Calculated properties

| formula | space group | system | method | remark | ρab (phonon-limited, 300 K) [μΩ cm] | phonon-limited resistivity along the c axis at room temperature [μΩ cm] | λep | conduction-electron mean free path at room temperature [nm] |
|---|---|---|---|---|---|---|---|---|
| tetragonal CuCaPN | P4/nmm, no. 129 | - | r²SCAN | - | 9.410 | 124.8 | 0.219 | 14.93 |
| hexagonal LaBa3 | P-6m2, no. 187 | same cell size and shape as Ba3Sr | r²SCAN | doubtful | 224.1 | 271.7 | 0.843 | 1.846 |
| WB4 | P63/mmc | - | r²SCAN | - | 29.73 | 6.232 | 0.203 | 28.02 |
| Sc2MgZn | P4/mmm | on the lattice of Sc2AgZn | GGA-PBEsol | - | 42.95 | 47.81 | 0.365 | 3.040 |
| Hf4NiGe | I422 | - | r²SCAN | doubtful | 186.9 | 75.99 | 1.070 | 1.321 |
| tetragonal ZnPd3Ag2 | P4/mmm, no. 123 | - | r²SCAN | - | 2.583 | 3.056 | 0.110 | 47.02 |
| rhombohedral Cu2MgSr | R3m, no. 160 | same cell size and shape as SrMgZn2 | r²SCAN | - | 10.98 | 29.25 | 0.344 | 10.66 |
| tetragonal Ir2Sc3Mg | P4/mmm, no. 123 | - | r²SCAN | - | 18.02 | 14.62 | 0.244 | 12.71 |
| V2GaC | P63/mmc | - | GGA-PBEsol | - | 14.95 | 32.36 | 0.270 | 6.784 |
| trigonal AlIn2P3 | P-3m1, no. 164 | -3% (0001) biaxial strain | r²SCAN | - | 44.20 | 57.08 | 1.006 | 3.104 |
| tetragonal Cu2CdMg | I4/mmm, no. 139 | same cell size and shape as MgAgCu2 | GGA-PBEsol | - | 4.705 | 4.868 | 0.258 | 18.72 |
| tetragonal Pt3SrP | I4mm, no. 107 | same cell size and shape as CaPt3P | r²SCAN | - | 62.86 | 30.47 | 0.645 | 3.021 |